formula & symmetry & functional & V/N [Å³ per atom] \\
\hline
Mg5S4Te & I-4m2 & r²SCAN & 25 \\
LaPt5P & P4/mmm & HISS+SOC & 17 \\